Computed values

We ran r²SCAN+rVV10//rev-vdW-DF2 on O2 adsorbed on the Ir(111) surface with 1.9 preadsorbed Cp ligands per nm² (slab area 1.61 × 10⁻¹⁴ cm² per cell) (remark: the same calculation in rev-vdW-DF2 missed its lab check on clean surfaces; an adsorbed state may be short-lived; the layer has a lower arrangement that the search missed; the clean surface's cell may differ in width) and found that its weakening of adsorption relative to the clean surface (positive if weaker) is -0.10 eV. When CH3 adsorbed on the Mo(321) surface with 2.4 preadsorbed Cp ligands per nm² (slab area 1.67 × 10⁻¹⁴ cm² per cell) is calculated with RPBE//rev-vdW-DF2 (remark: the same calculation in rev-vdW-DF2 missed its lab check on clean surfaces; the layer has a lower arrangement that the search missed; the clean surface was searched harder than the layer; the clean surface's cell may differ in width), the weakening of adsorption relative to the clean surface (positive if weaker) is 0.66 eV. When CHOH adsorbed on Ru(0001) precovered with 0.6 cymene per nm² (1.59 nm² cell, cymene: p-cymene) is calculated with RPBE//rev-vdW-DF2 (remark: the same calculation in rev-vdW-DF2 missed its lab check on clean surfaces; an adsorbed state may be short-lived; the clean surface's cell may differ in width), the weakening of adsorption relative to the clean surface (positive if weaker) is 0.17 eV. When WF6 adsorbed on (112)-oriented, Si-terminated tetragonal WSi2 after prior adsorption of 6.4 Cl atoms/nm² (slab area 1.24 × 10⁻¹⁴ cm² per cell) is calculated with optB88-vdW//rev-vdW-DF2 (remark: the same calculation in rev-vdW-DF2 missed its lab check on clean surfaces; the surface itself rearranges; the layer has a lower arrangement that the search missed; may include a further rebuilding of the surface; it binds differently on the clean surface), the weakening of adsorption relative to the clean surface (positive if weaker) is 0.70 eV. We ran RPBE//rev-vdW-DF2 on the Al(CH3)3 adsorbate on Rh(111) precovered with acetylacetonate (acac) at an areal density of 1.3 nm⁻² (1.57 nm² cell, acac: acetylacetonate) (remark: the same calculation in rev-vdW-DF2 missed its lab check on clean surfaces; the clean surface's cell may differ in width) and found that its weakening of adsorption relative to the clean surface (positive if weaker) is 0.26 eV. When SiH4 adsorbate on the Si-terminated (111) surface of CoSi2 precovered with 2.7 C₅H₅ per nm² (slab area 1.49 × 10⁻¹⁴ cm² per cell) is calculated with RPBE//rev-vdW-DF2 (remark: the same calculation in rev-vdW-DF2 missed its lab check on clean surfaces; the search may have missed a lower arrangement of the layer; the clean surface's cell may differ in width), the weakening of adsorption relative to the clean surface (positive if weaker) is 0.03 eV. We ran rev-vdW-DF2 on Al(CH3)2 adsorbed on Al/Co-terminated CoAl(110) precovered with 3.3 CH2CHCH2 per nm² (0.91 nm² cell) (remark: this method missed its lab check on clean surfaces; an adsorbed state may be short-lived) and found that its weakening of adsorption relative to the clean surface (positive if weaker) is 0.04 eV. When Cu(P(CH3)3)Cp adsorbed on Al-terminated θ-CuAl2(001) precovered with 3.3 (Cp) per nm² (slab area 1.83 × 10⁻¹⁴ cm² per cell) is calculated with r²SCAN+rVV10//rev-vdW-DF2 (remark: the same calculation in rev-vdW-DF2 missed its lab check on clean surfaces; the search may have missed a lower arrangement of the layer; it binds differently on the clean surface), the weakening of adsorption relative to the clean surface (positive if weaker) is 1.07 eV. When Si2H6 on Ni-terminated δ-Ni2Si(100) (b < a < c setting) with 13.4 Si nm⁻² preadsorbed (slab area 1.05 × 10⁻¹⁴ cm² per cell) is calculated with optB88-vdW//rev-vdW-DF2 (remark: the same calculation in rev-vdW-DF2 missed its lab check on clean surfaces; it may split as it lands; it binds differently on the clean surface), the weakening of adsorption relative to the clean surface (positive if weaker) is 2.18 eV. When Ru/Si-terminated CsCl-type RuSi(110) precovered with 6.2 P per nm², with HCl adsorbed (slab area 0.97 × 10⁻¹⁴ cm² per cell) is calculated with optB88-vdW//rev-vdW-DF2 (remark: the same calculation in rev-vdW-DF2 missed its lab check on clean surfaces; it binds differently on the clean surface), the weakening of adsorption relative to the clean surface (positive if weaker) is -0.06 eV. We ran rev-vdW-DF2 on RuH2(PF3)4 adsorbed on Al-terminated RuAl(100) with 14.9 × 10¹⁴ atoms/cm² of predeposited Al (slab area 1.61 × 10⁻¹⁴ cm² per cell) (remark: this method missed its lab check on clean surfaces; an adsorbed state may be short-lived; the layer is metastable) and found that its weakening of adsorption relative to the clean surface (positive if weaker) is 0.01 eV. When SiHCl3 adsorbed on Si-terminated MnP-type RhSi(011) (axes b < a < c) precovered with 10.1 F per nm² (1.58 nm² cell) is calculated with RPBE//rev-vdW-DF2 (remark: the same calculation in rev-vdW-DF2 missed its lab check on clean surfaces; the surface itself rearranges; the layer rearranges into a lower form than its reference; may include a further rebuilding of the surface; it binds differently on the clean surface), the weakening of adsorption relative to the clean surface (positive if weaker) is 0.42 eV. When Si2Cl6 on Co/Si-terminated CoSi(100) with 2.6 preadsorbed CH2CHCH2 per nm² (slab area 1.17 × 10⁻¹⁴ cm² per cell) is calculated with rev-vdW-DF2 (remark: this method missed its lab check on clean surfaces; it may split as it lands; an adsorbed state may be short-lived), the weakening of adsorption relative to the clean surface (positive if weaker) is 0.22 eV. When SiHCl2 adsorbed on Si-terminated tetragonal MoSi2(112) precovered with 6.5 Br per nm² (1.24 nm² cell) is calculated with rev-vdW-DF2 (remark: this method missed its lab check on clean surfaces; the surface itself rearranges; the layer rearranges into a higher form than its reference, and a lower one may exist; an adsorbed state may be short-lived; the layer has a lower arrangement that the search missed), the weakening of adsorption relative to the clean surface (positive if weaker) is 0.88 eV. We ran RPBE//rev-vdW-DF2 on SiH2I adsorbed on Si-terminated NbSi2(10-12) precovered with 13.7 Si per nm² (1.53 nm² cell) (remark: the same calculation in rev-vdW-DF2 missed its lab check on clean surfaces; a bond is so stretched that an adsorbate may be little more than its pieces; the layer has a lower arrangement that the search missed; the clean surface was searched harder than the layer) and found that its weakening of adsorption relative to the clean surface (positive if weaker) is 0.26 eV.